compound & space group & system & theory & remark & result \\
\hline
BeSnPAs & I212121 & Bi substituting for Sn, 1 in 10 & HSE06 & - & calculated electronic gap between occupied and empty levels 0.426 eV; total spin moment per cell 1 Bohr magnetons; maximum local spin moment 0.116 Bohr magnetons \\
akimotoite (MgSiO3) & R-3 & Co substituting for Mg, 1 in 8 & PBEsol & - & calculated electronic gap between occupied and empty levels 0.530 eV \\
FrAsSe3 & P21 & neutral Se-on-As antisite, 30-atom cell & DD-RSH-CAM & - & calculated electronic gap between occupied and empty levels 1.457 eV; total spin moment per cell 1 Bohr magnetons; maximum local spin moment 0.245 Bohr magnetons \\
GaAl3P2Sb2 & No. 38 & lead-on-gallium substitution, sublattice concentration 1/4 & HSE06 & - & calculated electronic gap between occupied and empty levels 0.000 eV \\
ordered Sn0.1Ge0.2Si0.7 & No. 44 & - & LDA & - & calculated electronic gap between occupied and empty levels 0.085 eV \\
In5GaP6 & Cm & neutral P vacancy (site 4 of 6), 36-atom cell & PBEsol+D3(BJ) & - & calculated electronic gap between occupied and empty levels 0.000 eV \\
stannite Cu2CdSnS4 & - & sodium-on-cadmium substitution, sublattice concentration 1/4 & PBEsol & - & calculated electronic gap between occupied and empty levels 0.000 eV \\
Hf2ZrTiAsS7 & P1 & close pair & rVV10 & - & calculated electronic gap between occupied and empty levels 0.034 eV \\
BaAu2GeTe4 & No. 23 & tin-on-germanium substitution, sublattice concentration 1/4 & PBE0 & - & calculated electronic gap between occupied and empty levels 1.104 eV \\
In2Ga6N7As & P3m1 & neutral In vacancy (site 1 of 2), 48-atom cell & HSE06 & doubtful: the moment doesn't fit the electron count, so bands are partly filled on this k-mesh & calculated electronic gap between occupied and empty levels 0.000 eV; total spin moment per cell 2 Bohr magnetons; maximum local spin moment 0.499 Bohr magnetons \\
Ag2In2S3Se & No. 5 & - & PBEsol & - & calculated electronic gap between occupied and empty levels 0.169 eV \\
In5Ga2AlN8 & No. 156 & arsenic-on-nitrogen substitution (site 2 of 8), sublattice concentration 1/24 & PBEsol & - & calculated electronic gap between occupied and empty levels 0.000 eV \\
Ga16As11SeSb4 & No. 1 & - & MS1 & - & calculated electronic gap between occupied and empty levels 0.000 eV \\
Ga14Se7Bi2Te12 & No. 1 & dopants close together & B3LYP & - & calculated electronic gap between occupied and empty levels 0.703 eV \\
Ba2ZnBi2 & Cmc21 & - & r2SCAN & - & calculated electronic gap between occupied and empty levels 0.121 eV \\
laitakarite (Bi4Se3) & No. 166 & - & SCAN+rVV10 & - & calculated electronic gap between occupied and empty levels 0.000 eV \\
InGaAsSb & No. 8 & tellurium-on-antimony substitution (next to 2 Ga and 2 In), 16.7% Te-doped & HSE06 & - & calculated electronic gap between occupied and empty levels 0.000 eV \\
Ti4AlN3 & No. 194 & carbon-on-nitrogen substitution (site 1 of 2), 4.17% C-doped & HSE06 & - & calculated electronic gap between occupied and empty levels 0.000 eV \\
Pt2SSe2Te & No. 4 & phosphorus-on-selenium substitution (next to 2 Pt and 1 Te), 25% P-doped & rVV10 & - & calculated electronic gap between occupied and empty levels 0.000 eV \\
palmierite-type Sr3V2O8 & - & indium-on-strontium substitution (10-fold site), sublattice concentration 1/6 & HSE06 & - & calculated electronic gap between occupied and empty levels 0.000 eV \\
SnGe8Si3 & No. 8 & neutral vacant germanium site (site 6 of 8), 24-atom simulation cell & GFN1-xTB (tight binding) & doubtful: a label or description may not fit the structure that was computed & calculated electronic gap between occupied and empty levels 0.000 eV \\
Rb2NbSeCl5 & No. 107 & neutral vacant niobium site, 36-atom simulation cell & PBEsol & - & calculated electronic gap between occupied and empty levels 0.606 eV \\
Sn3GeS4Se4 & No. 10 & phosphorus-on-sulfur substitution (next to 3 Sn), sublattice concentration 1/8 & LDA & - & calculated electronic gap between occupied and empty levels 0.000 eV \\
CsVS2O8 & No. 147 & neutral hydrogen interstitial, 36-atom simulation cell & PBE0-1/3 & - & calculated electronic gap between occupied and empty levels 1.768 eV; total spin moment per cell 7 Bohr magnetons; maximum local spin moment 2.342 Bohr magnetons \\